Calculated properties

WNbS₂Te₂ in P6̄m2, No. 187 was studied in r²SCAN+D3(BJ), where its formation energy per atom equals -0.7 eV atom⁻¹. Within PBE, AsInS₂Te in Imm2, No. 44 is found to have a formation energy per atom of -0.1 eV atom⁻¹. Within SevenNet-l3i5 (machine-learned potential), PdAg₂Sn in Fm3̄m, No. 225 is found to have a formation energy per atom of -0.1 eV atom⁻¹. Ta₄GaTe₄Se₄ in F4̄3m, No. 216 was studied in PBEsol, where its formation energy per atom equals -0.6 eV atom⁻¹. Within PBEsol, Sn5SSe2Te2 in Imm2 is found to have a formation energy per atom of -0.4 eV atom⁻¹. Ga₂NAs in R3m, No. 160 was studied in PBE, where its formation energy per atom equals 0.0 eV atom⁻¹. W₂CoSi in F4̄3m, No. 216 was studied in PBE, where its formation energy per atom equals 0.1 eV atom⁻¹. Within r²SCAN, Y₃AlP₄ in Pm3̄m, No. 221 is found to have a formation energy per atom of -1.4 eV atom⁻¹. HfPd₂NiSi₄ in Pm, No. 6 was studied in PET-OMat-S (machine-learned potential), where its formation energy per atom equals -0.4 eV atom⁻¹. Within PET-OMat-S (machine-learned potential), GaAl₄BN₆ in P3m1, No. 156 is found to have a formation energy per atom of -1.1 eV atom⁻¹. Within SevenNet-0 (machine-learned potential), VNiGe₂Si₂ in F222, No. 22 is found to have a formation energy per atom of -0.1 eV atom⁻¹. Within r²SCAN, NiCo₂Te₄ in Fd3̄m, No. 227 is found to have a formation energy per atom of -0.2 eV atom⁻¹. Within PBE, YZrTaV in Pmm2, No. 25 is found to have a formation energy per atom of 0.5 eV atom⁻¹. Within SevenNet-l3i5 (machine-learned potential), Ba₂ScBiO₆ in P4/mmm, No. 123 is found to have a formation energy per atom of -2.4 eV atom⁻¹. Within PBE, Bi₂RuAlO₆ in R3̄, No. 148 (remark: doubtful: it includes the strain energy of another functional's geometry) is found to have a formation energy per atom of -1.4 eV atom⁻¹. Within revTPSS, Al₄N₂PAs in Pm, No. 6 (remark: doubtful: it includes the strain energy of another functional's geometry) is found to have a formation energy per atom of -0.6 eV atom⁻¹. Within PET-OMAD-S (machine-learned potential), Sn2Ge3Si3 in P3m1 is found to have a formation energy per atom of 0.1 eV atom⁻¹. Cd₂Bi in P6₃/mmc, No. 194 was studied in r²SCAN (remark: doubtful: it includes the strain energy of another functional's geometry), where its formation energy per atom equals 0.1 eV atom⁻¹. Within PBE, Cd4SeTe3 in R3m is found to have a formation energy per atom of -0.6 eV atom⁻¹. ZrGeSiO6 in P2 was studied in PBE, where its formation energy per atom equals -2.5 eV atom⁻¹. Within r²SCAN+D3(BJ), MgSnO₂ in P4mm, No. 99 (remark: doubtful: it includes the strain energy of another functional's geometry) is found to have a formation energy per atom of -1.9 eV atom⁻¹. AgAlTe₂ (silver aluminum ditelluride) in Pm, No. 6 was studied in PET-OMat-S (machine-learned potential), where its formation energy per atom equals 0.0 eV atom⁻¹. SnZr3SSe7 in P3m1 was studied in PET-OMat-S+D3(BJ) (machine-learned potential), where its formation energy per atom equals -1.1 eV atom⁻¹. Within PBE, KAgF₃ (potassium silver trifluoride) in I4/mcm, No. 140 is found to have a formation energy per atom of -1.9 eV atom⁻¹. Within LDA, CdSnSe₂ in R3̄m, No. 166 (remark: doubtful: it includes the strain energy of another functional's geometry) is found to have a formation energy per atom of -0.4 eV atom⁻¹. Within PBEsol, Sr₂HfRuO₆ in P4/mcc, No. 124 (remark: doubtful: it includes the strain energy of another functional's geometry) is found to have a formation energy per atom of -2.7 eV atom⁻¹. Within LDA, La₂Ta₂O₉ in C2/m, No. 12 (remark: doubtful: it includes the strain energy of another functional's geometry) is found to have a formation energy per atom of -3.2 eV atom⁻¹. Within LDA, In2GeSiO7 in Cm (remark: doubtful: it includes the strain energy of another functional's geometry) is found to have a formation energy per atom of -2.2 eV atom⁻¹. Within PET-OMat-S (machine-learned potential), Zr6BSnSi in P-62m is found to have a formation energy per atom of -0.5 eV atom⁻¹. Within MACE-MPA-0 (machine-learned potential), Ru₂PtNiAl₄ in Pm, No. 6 (remark: doubtful: it relaxed to a cell whose proportions differ from the given one's by over 8%) is found to have a formation energy per atom of -0.5 eV atom⁻¹. Within PBEsol, CsRbPt₃S₄ in Cmmm, No. 65 is found to have a formation energy per atom of -0.8 eV atom⁻¹. Within r²SCAN, Y₄S₅O in Cm, No. 8 (remark: doubtful: it includes the strain energy of another functional's geometry) is found to have a formation energy per atom of -2.6 eV atom⁻¹.